Simulation summary

Within DFT-PBEsol, Si at the bcc W Σ13 (510)[001] symmetric tilt boundary (solute concentration at the boundary of 1 atom/0.77 nm²) (remark: the same calculation in r2SCAN missed its lab check) is found to have a segregation energy from a substitutional site in bulk W (negative if bound) (most stable site) of -1.79 eV.